Calculated properties

Q: What does r2SCAN+rVV10 on r2SCAN geometries give for (001) cleavage through a layer of substitutional Pd on Mo sites in MoSi₂ in #139 (C11b structure, 2.44 Pd per nm² or 1 per 4 primitive cells of the plane, charge-neutral cell, cleaved between atomic planes 1.33 Å apart, Si-terminated on both sides) (remark: not checked against measurements; may depend on the slab's thickness)?
A: The change in relaxed work of separation per Pd atom (bulk-to-surface segregation energy, negative if embrittling) is -2.02 eV, the relative change in relaxed work of separation with respect to the pure crystal is -14.4 % and the relaxed work of separation W_sep (both surfaces combined) is 4.69 J/m2.